According to BLYP, RePtFe2 (C2/m) (remark: not the ground state) has a net magnetization of 0.42 μB per atom. At the LDA level, a (10-10) slab of Al₃NiTa₂ (P6₃/mmc) (8.8 Å slab) shows a work function φ of 4.07 eV. At the MACE-MPA-0 (machine-learned potential) level, a (010) slab of ZnO (Pbca) (9.6 Å slab) shows an E_surf of 0.71 J/m2. According to PBEsol, a (11-20) film of Ce2In (about 8 Å thick, with Y for the outermost Ce) has a net magnetization of 0.39 μB per atom. According to HISS, a (010) slab of Ga₄CoIrSc₂ (Amm2) (6.1 Å slab) has a work function φ of 4.35 eV. At the r2SCAN+rVV10 level, CoBa₂B₂O₆ (C2/m) (remark: not the ground state; doubtful: it includes the strain energy of another functional's geometry) shows a formation enthalpy of -2.69 eV atom⁻¹. At the r²SCAN level, a vanadium-for-indium substitution in D022 InPd₃ (substitution level 1/8) shows a substitutional energy of 1.19 eV. At the r²SCAN level, a neutral silver-on-antimony antisite (Ag_Sb) in BiAg₄Sb (F-43m) (48-atom host supercell) shows an average outward displacement of the defect's nearest neighbors of -0.067 Å and a greatest distance moved by any host atom of 0.201 Å. At the r2SCAN+rVV10 level, Nb substituting for Si in La2SiO5 (P21/c) (1 in 4) shows a computed largest eigenvalue gap in the neighborhood of the Fermi level of 2.862 eV and a computed highest occupied to lowest unoccupied eigenvalue gap of 1.103 eV. Experiment gives La2SiO5 (P21/c) an optical gap of 4.94 eV (undoped, indirect Tauc plot, diffuse reflectance). At the PBEsol level, Al₂PtBa₂ (R-3m) shows a cell volume per atom of 32.2 A^3/atom. At the r²SCAN level, SrCa2O3 (P-3m1) shows a m_h* (harmonic average over directions) of 0.882 m₀. According to OFR2, Ga₁₁In₄GeP₄Sb₁₂ (Cm) has an average DOS within approximately ±0.4 eV of the Fermi level of 0.115 states/eV per atom. At the r2SCAN+SOC level, a neutral zirconium-on-niobium antisite (Zr_Nb) in NbTi₂Zr₂N₅ (R3m) (40-atom host supercell) (remark: doubtful: the cells may differ in a second way, such as a distortion that only some of them made, so their differences needn't come from the stated change) shows an average DOS within approximately ±0.4 eV of the Fermi level of 0.366 states/eV per atom. At the r²SCAN level, an indium-for-magnesium substitution (In_Mg) in wurtzite MgTe (P6₃mc) (substitution level 1/18) shows a cell spin magnetic moment of 0.972 μ_B and a largest on-site spin moment of 0.227 μ_B. At the PBEsol level, a silicon-for-oxygen substitution (Si_O) in ilmenite NbLiO₃ (substitution level 1/24) shows a substitutional energy of 7.15 eV. At the MACE-MPA-0 (machine-learned potential) level, Ti2Nb2CN3 (P4/mmm) shows a polycrystalline shear modulus in the Voigt-Reuss-Hill approximation of 128.1 GPa, a polycrystalline Young's modulus (Hill) of 333.3 GPa, a C11 of 457.9 GPa, a C12 of 279.9 GPa, a C13 of 123.4 GPa and a C33 of 545.2 GPa. According to PBEsol, AlFe₅Ti₄ (P4/mmm) has a C33 of 397.8 GPa, a C44 of 80.60 GPa, a Poisson's ratio (Hill) of 0.284, a polycrystalline longitudinal elastic wave velocity v_l of 7.149 km s⁻¹, a polycrystalline transverse sound velocity of 3.928 km s⁻¹ and an elastic Debye temperature θ_D of 566.1 K. According to HSE06, a (100) slab of YHOSe (P2₁/m) (5.1 Å slab) has a computed minimum direct energy gap of 3.719 eV. At the MS0 level, Zn₂MgSe₂Te (Cm) (remark: doubtful: it includes the strain energy of another functional's geometry) shows a formation enthalpy of -0.81 eV atom⁻¹. According to HSE06, a (010) slab of Sn₃HgSbAs (P2₁/m) (8.2 Å slab) has an average DOS within approximately ±0.2 eV of the Fermi level of 0.261 states/eV per atom. At the PBEsol level, SrCaPI (R3m) shows a formation enthalpy of -1.51 eV atom⁻¹. At the r²SCAN level, In₃Ag₈Sr₃ (C2/m) shows an average DOS within approximately ±0.4 eV of the Fermi level of 0.429 states/eV per atom. According to PBEsol, a bismuth-for-iron substitution (Bi_Fe) in FeLa₂LiO₆ (R-3) (substitution level 1/4) (remark: not the ground state) has a substitutional energy of 2.65 eV. At the evGW0@r2SCAN level, InP shows a computed VBM–CBM gap of 1.41 eV. Experiment gives it a band gap of 1.35 eV (300 K). At the r²SCAN level, a neutral sulfur-on-tellurium antisite (S_Te) (next to 2 Mo and 1 W) in a sheet of MoWS₂Te₂ (36-atom host supercell) shows a computed largest eigenvalue gap in the neighborhood of the Fermi level of 1.097 eV and a computed highest occupied to lowest unoccupied eigenvalue gap of 1.097 eV. At the optB86b-vdW level, BiZrHf (I4mm) (remark: doubtful: it includes the strain energy of another functional's geometry) shows a formation enthalpy of -0.25 eV atom⁻¹. According to HSE06, a neutral calcium-on-copper antisite (Ca_Cu) in Cu₂Pt₃Ca (P6/mmm) (36-atom host supercell) has an average DOS within approximately ±0.4 eV of the Fermi level of 0.275 states/eV per atom. At the TASK level, a (0001) slab of SnPt₃ (P6₃/mmc) (4.6 Å slab) shows an average DOS within approximately ±0.2 eV of the Fermi level of 0.975 states/eV per atom. According to HSE06, a (11-20) slab of V₃TiC₂P₂ (P3m1) (7.6 Å slab) has a work function φ of 4.41 eV. According to MACE-MPA-0 (machine-learned potential), Al substituting for Ni in ZrNiSi (P4/nmm) (1 in 8) has a substitutional energy of 0.46 eV. According to LDA, SnCd₃S₄ (P4/mmm) has an average DOS within approximately ±0.4 eV of the Fermi level of 0.143 states/eV per atom. At the r²SCAN level, the neutral scandium vacancy (V_Sc) (site 1 of 2) in Sc₃AsTe₂ (C2/c) (relative to the pure elements, supercell of 36 atoms) shows an E_form of 1.14 eV.